{"compound": "CaO2 (calcium dioxide)", "space_group": "I4/mmm", "system": "(001) surface", "method": "r²SCAN", "surface formation energy [J/m²]": 0.21}
{"compound": "HgTeSe2", "space_group": "P42/ncm", "system": "(110) surface", "method": "r2SCAN+rVV10", "surface formation energy [J/m²]": 0.30}
{"compound": "Bi4ZnLa2(101) surface", "space_group": "P-4m2", "method": "r²SCAN", "surface formation energy [J/m²]": 0.69}
{"compound": "tetragonal thallium indium telluride(321) surface", "space_group": "I4/mcm", "method": "r²SCAN", "surface formation energy [J/m²]": 0.24}